Calculated properties

delta-MoN [P63mc] by rVV10 -> density of states within about 0.4 eV of the Fermi level 0.402 states/eV per atom
CsAgO (cesium silver oxide) [I4/mmm], +1% biaxial strain parallel to (001) by PET-MAD-S 1.6 (machine-learned potential) (remark: without LO-TO splitting) -> highest zone-center phonon 485 cm⁻¹
HfZrW2O8 (hafnium zirconium tungsten oxide) [C222] by SevenNet-l3i5 (machine-learned potential) (remark: doubtful: it relaxed to a cell whose proportions differ from the given one's by over 8%; without LO-TO splitting) -> highest zone-center phonon 793 cm⁻¹
K3Ni2O4 (potassium nickel oxide) [Cmcm] by r2SCAN -> largest spin moment on one atom 0.520 μB